DFT results

CuPtF₆ (Cc, #9) by r2SCAN => mean electron effective mass 12.00 electron masses
CsK2VCl6 (R3) by r²SCAN+U+rVV10 => mean electron effective mass 24.00 electron masses
K₂Ac₂RhO₇ (R-3c, #167) by r2SCAN => mean electron effective mass 4.80 electron masses
Rb₃CmF₈ (I4/mmm, #139) by r2SCAN => mean electron effective mass 17.00 electron masses
Cr₄GeS₈ (F-43m, #216) by r2SCAN => mean electron effective mass 0.44 electron masses
Tl5InO4 (C2/m) by r²SCAN+rVV10 => mean electron effective mass 0.33 electron masses
C₈H₂₄Cl₂N₂O (C2/c, #15) by r²SCAN+rVV10 => mean electron effective mass 1.30 electron masses
C₂H₈N₈O₆ (P-1, #2) by r²SCAN+rVV10 => mean electron effective mass 21.00 electron masses
Hg₂(CN₂)Cl₂ (P2₁/c, #14) by r2SCAN => mean electron effective mass 0.65 electron masses
CaAl₂Si₃O₁₀·3H₂O (Cc, #9) by r2SCAN => mean electron effective mass 0.52 electron masses
KLi4AlO4 (P21/c) by r2SCAN => mean electron effective mass 0.57 electron masses
K₂PuO₂F₄ (C2/m, #12) by r2SCAN => mean electron effective mass 44.00 electron masses